Computed values

## AgGa2Te3I in Cm
HSE results
calculated least direct gap: 1.32 eV

## BaMg$_2$As$_2$ in No. 139
HSEsol results
volume: 25 Å³ per atom